Simulation summary

vacant O site near the boundary between non-crystalline Al2O3 and non-crystalline SiO2, layer: amorphous SiO2, distance from interface 2: 5.9 Å, bonded atoms: 2 Si by r2SCAN (remark: one site in one model; one charge is only metastable; not converged with the cell's size; the same calculation in HSE06 missed its lab check) -> (+1/0) charge transition level above the a-Al2O3 VBM -0.04 eV